ωB97M-V//r²SCAN+rVV10 run on a-HfO2 with a surface OH coverage of 6.7 per nm², reaction Hf(NMe2)4 → HfC8H24N4(H)* (in which the surface's O-H bond parts, with what it took from the surface in brackets; Hf(NMe2)4 = tetrakis(dimethylamido)hafnium) at a full inhibitor layer of hexanethiol (bound by HexSH + OH* → C6H13S* + H2O; 4.2 per nm²), surface cell area 1.19 nm² (remark: not checked against measurements; one patch of a glass that a learned potential made) finished: transition-state energy relative to the separated reactants = 0.71 eV, activation energy Ea referenced to the adsorbed state = 1.59 eV, ETS(inhibited) − ETS(uninhibited), each at its best site = 3.36 eV
r²SCAN+rVV10 run on F-terminated α-cristobalite SiO2(101) (4.9 F nm⁻²), etch step (*O)SiF3 + CHF3(g) → *OCHF2 + SiF4(g) (CHF3 breaking the last Si-O back bond; once the site has reacted with 2 HF), cell area 1.63 nm² (remark: not checked against measurements) finished: reactant adsorption energy (negative if bound) = -0.22 eV, overall reaction energy (isolated reactants to isolated products) = -0.05 eV, energy of the adsorbed products relative to the separated reactants = -0.31 eV, desorption energy of the gas-phase product = 0.26 eV
PBEsol on HSE06 geometries run on diamond cubic silicon in #227, (In_Si–Ga_Si) defect complex, charge -1, spin 1/2, about C3v symmetry, nucleus: Ga with 3 Si at 2.36 to 2.37 Å and 1 In at 2.68 Å, part of the defect and with the most spin finished: N↑ − N↓ in the atom's Voronoi cell = 0.225 electrons
r²SCAN ΔSCF on r²SCAN+rVV10 geometries run on clean Ru(0001), C atom (bonded to 2 H, C and Ru; one of 2 alike) of intact adsorbed tricarbonyl(2,3-dimethylbutadiene)ruthenium, at a coverage of 0.99/nm² (remark: not checked against measurements; at best metastable, as a reacted form is lower; a charge-transfer final state, so the main line may lie higher) finished: core-level C 1s binding-energy shift (relative to C bonded to 2 H, C and Ru in gaseous Ru(dmbd)(CO)3, after adding the adsorbate-free surface's work function) = -1.10 eV, final-state (screening) part of the C 1s shift (relative to C bonded to 2 H, C and Ru in gaseous Ru(dmbd)(CO)3, after adding the adsorbate-free surface's work function) = -1.97 eV
CCSD(T)//ωB97X-D3(BJ) run on the gas-phase dissociative ionization e⁻ + GaMe3(PH3) → GaMe2(PH3)⁺ + CH3 + 2 e⁻ (remark: not checked against measurements) finished: thermochemical threshold at 0 K = 8.50 eV
scalar-relativistic LDA run on iodine–rhenium neutral-atom pair in isolation, lowest state found, referenced to the free atoms (remark: not checked against measurements; lacks spin-orbit coupling, which matters here) finished: energy relative to the separated atoms at R = 1.2 Å = 131.0 eV, energy relative to the separated atoms at R = 1.3 Å = 86.20 eV, energy relative to the separated atoms at R = 1.4 Å = 55.70 eV, energy relative to the separated atoms at R = 1.5 Å = 35.62 eV, energy relative to the separated atoms at R = 1.6 Å = 22.48 eV, energy relative to the separated atoms at R = 1.8 Å = 7.046 eV
r²SCAN with semicore states run on InGaZnO4 (amorphous, quench rate = 3 K/ps), O atom (bonded to 1 In, 1 Ga and 1 Zn at 1.79 to 2.10 Å), no defects, quench #3 (remark: such values missed their lab check; a learned potential made the glass) finished: C_Q(¹⁷O) = 4.70 MHz
r²SCAN molecular dynamics run on clean Mo(110), one impact of a neutral 5 eV H atom, incident along the normal, on a line that passes 0.87 Å from Mo at the top and 0.84 Å from Mo 2.1 Å below the top, slab at 0 K (remark: the total energy wasn't well conserved; the error in the total energy is over a tenth of the energy lost; one trajectory, not a mean; leaves out the loss to the electrons, which may be larger) finished: kinetic energy of the remaining atoms at the end of the simulation (99 fs) = 0.09 eV, ΔPE at the last time step (99 fs) = 0.19 eV, total energy absorbed by the damping that represents the bulk at the final time of 99 fs = 0.01 eV